Q: What does rev-vdW-DF2//r2SCAN+rVV10 give for WCl5 on hydroxylated wurtzite ZnO(0001) (5.6 bridging OH/nm²) (coverage 0.92 per nm², reacted: WOCl5 (with O from the surface, on Zn)) (remark: not checked against measurements; the slab has an unscreened polarization field; other products may be lower)?
A: The adsorption energy with surface reaction, referenced to the gas-phase molecule (exothermic negative) is -4.19 eV.